First-principles data

At the PBEsol ΔSCF on r²SCAN+rVV10 geometries level, a surface Ir atom (bonded to 9 Ir, and to 2 C of the adsorbate; 1.1 Å below the adsorbate-free surface's top heavy atom; one of 2 alike) beside the adsorbed product of the step RuCp2 → Ru(C5H5)* + C5H5* on Ir(111), with a quarter layer of O in fcc hollows (2×2) (coverage 0.98 per nm²) (remark: its lab check passed, but had no case like this; the product may have lower forms) shows an Ir 4f7/2 core-electron binding energy (CEBE) from E$_F$ on a scale anchored to one measured line of 60.58 eV and an Ir 4f7/2 binding energy shift relative to the substrate peak of -0.23 eV.